DFT results

crystal & symmetry & case & method & remark & result \\
\hline
Ni₂CuAl₃ & P4/mmm, tetragonal & (110) surface, slab thickness = 6.1 Å & GGA-PBEsol & - & E_vac − EF 4.74 eV \\
BaAgBi & P-6m2 & As substituting for Bi, 25% As & r²SCAN & - & near-Fermi-level density of states (DOS, window half-width ≈ 0.4 eV) 0.120 states/eV per atom \\
In₆P₂As₃Sb & P1, triclinic & Se replacing P (SeP) (site 1 of 2), site fraction 1/4 & r²SCAN & - & calculated HOMO-LUMO energy gap ΔEHL 0.000 eV \\
Na₂UO₃ & C2/m, monoclinic & (010) surface, slab thickness = 15.3 Å & GGA-PBEsol & doubtful & E_vac − EF 2.36 eV \\
Sc₃Co₂Zn & P4/mmm, tetragonal & - & r²SCAN & - & calculated band gap 0.00 eV \\
Ag2Zn2AlGaSe6 & P1 & - & GGA-PBEsol & - & transverse elastic wave velocity in the polycrystal 2.004 km/s; elastic-constant Debye temperature TD 233.6 K \\
FePtPd₂Ni₄ & Pmmm, orthorhombic & neutral antisite Pt on the Pd sublattice (PtPd), 32-site supercell & PBEsol+DMFT & - & largest local d moment surviving at long times in the paramagnet 2.740 μ_B; maximum equal-time d-shell moment 2.900 μ_B \\
Ti₃Zn₂O & P4₁32, cubic & (001) surface, slab thickness = 6.7 Å & HISS & - & E_vac − EF 3.80 eV \\
Nb4N5 & I4/m & Na substituting for Nb, 25% Na & r2SCAN+rVV10 & - & near-Fermi-level density of states (DOS, window half-width ≈ 0.4 eV) 0.163 states/eV per atom \\
Ni₇Ge & Fm-3m, cubic & - & r²SCAN & - & a-axis lattice constant 7.022 Å \\
Ta2Mo2CN & P-3m1 & (11-20) surface, 9.3 Å film & r2SCAN+SOC & - & surface formation energy 2.82 J/m² \\
Rb₂SrSnTe₄ & I-42m, tetragonal & (001) surface, slab thickness = 11.9 Å & rev-vdW-DF2 & - & CBM depth below vacuum 4.21 eV \\